With r2SCAN+SOC, we obtain for Mg4ZnIn5 [No. 123] (remark: doubtful) a density of states N(E) averaged over approximately EF ± 0.2 eV of 0.334 states/eV per atom.